{"compound": "the reaction CCHCHCCHC* → CCHCHC* + CHC* on Ru(0001) precovered with 9.8 O per nm²", "system": "1.02 nm² cell", "method": "harmonic transition-state theory on optB88-vdW//rev-vdW-DF2", "remark": "the same calculation in rev-vdW-DF2 missed its lab check on clean surfaces' barriers; the layer rearranges into a higher form than its reference, and a lower one may exist; the barrier may be too low, as DFT didn't follow the whole path", "log10 of the forward rate constant in s⁻¹ (200 °C)": -3.1, "log10 of the forward rate constant in s⁻¹ (300 °C)": -0.2, "log10 of the forward rate constant in s⁻¹ (400 °C)": 1.8, "log10 of the backward rate constant in s⁻¹ (300 °C, per site at unit coverages)": 3.2}
{"compound": "reaction CH3C(CH2)CH3* + O* → CH3C(CH2)CH2* + OH* on the Mo(110) surface", "method": "harmonic transition-state theory on optB88-vdW//rev-vdW-DF2", "remark": "the same calculation in rev-vdW-DF2 missed its lab check on barriers", "log10 of the forward rate constant in s⁻¹ (200 °C, per site at unit coverages)": -0.1, "log10 of the forward rate constant in s⁻¹ (300 °C, per site at unit coverages)": 2.2, "log10 of the forward rate constant in s⁻¹ (400 °C, per site at unit coverages)": 3.8, "log10 of the backward rate constant in s⁻¹ (300 °C, per site at unit coverages)": 5.1}